DFT results

Crystal  Space group  Method  Vibrational contribution to the free energy at 50 K [meV per atom]  Vibrational contribution to the free energy at 100 K [meV per atom]  Vibrational contribution to the free energy at 200 K [meV per atom]  Vibrational contribution to the free energy at 298 K [meV per atom]  Vibrational contribution to the free energy at 600 K [meV per atom]  Vibrational contribution to the free energy at 1000 K [meV per atom]
ErAsTe  Pnma  DFT (r2SCAN)  22  17  -8  -44  -200  -465
Ca2V3O8  C2/m  r2SCAN+U  70  69  61  47  -32  -192